First-principles data

transition-state theory on optB88-vdW//r2SCAN+rVV10 run on TiN(111), with a full layer of O in the places of the next N, and H on one O in three, reaction O-H* + Zr(NMe2)4 → O-Zr(NMe2)3* + HNMe2 (with further changes of bonds; Zr(NMe2)4 = tetrakis(dimethylamido)zirconium), 0.93 nm² cell, gas at 10 Pa (remark: r2SCAN+rVV10 missed its lab check on sticking probabilities; a lower, reacted state exists; an upper limit; no saddle was found; other bonds change too) finished: log10 of the net rate per site in s⁻¹, ignoring competing reactions (150 °C) = 4.2, log10 of the net rate per site in s⁻¹, ignoring competing reactions (250 °C) = 4.1, log10 of the net rate per site in s⁻¹, ignoring competing reactions (350 °C) = 4.1, log10 of the net rate per site in s⁻¹, ignoring competing reactions (450 °C) = 4.1
transition-state theory on rev-vdW-DF2//r2SCAN+rVV10 run on clean Mo(110), dimethylbis(methylcyclopentadienyl)hafnium adsorbed, supercell area of 1.12 nm² (remark: this method missed its lab check on desorption; the adsorbed molecule has a nearly broken bond) finished: Arrhenius activation energy of molecular desorption (250 °C) = 2.30 eV, log10 of the rate constant of molecular desorption in s⁻¹ (150 °C) = -7.4, log10 of the rate constant of molecular desorption in s⁻¹ (250 °C) = -2.1, log10 of the rate constant of molecular desorption in s⁻¹ (350 °C) = 1.4, log10 of the rate constant of molecular desorption in s⁻¹ (450 °C) = 3.9
transition-state theory on optB88-vdW//r2SCAN+rVV10 run on clean Ru(0001), bis(cyclopentadienyl)cobalt adsorbed on a full inhibitor layer of (dimethylamino)trimethylsilane (bound by SiMe3(NMe2) → SiC5H14N* + ½ H2; 1.9 per nm²), less one molecule per cell,, supercell area of 1.57 nm² (remark: not checked against measurements; with estimated vibrations) finished: Arrhenius activation energy of molecular desorption (250 °C) = 1.40 eV, log10 of the rate constant of molecular desorption in s⁻¹ (150 °C) = 1.1, log10 of the rate constant of molecular desorption in s⁻¹ (250 °C) = 4.3, log10 of the rate constant of molecular desorption in s⁻¹ (350 °C) = 6.5
r2SCAN+rVV10 run on amorphous Al2O3 with 7.2 OH per nm², reaction SiH3Cl → SiH3* + Cl* (with one of the surface's OH pulled off it and onto the Si in the product's settled form, so that the unit has no bond to the surface), 1.11 nm² cell (remark: one patch of a glass that a learned potential made; the slab has a lower form) finished: Si-O distance at the transition state (a bond that the reaction forms) = 1.92 Å, Cl-Al distance at the transition state (a bond that the reaction forms) = 2.86 Å, Si-Cl distance at the transition state (a bond that the reaction breaks) = 2.28 Å, lower bound on the transition state's imaginary frequency = 229 cm-1